formula; space group; functional; formation energy [eV per atom]
orthorhombic KAuS; Cmcm, No. 63; r2SCAN+rVV10; -0.8
Zr2Ir6Pt7Al5; P4/mmm; DFT (r2SCAN); -0.9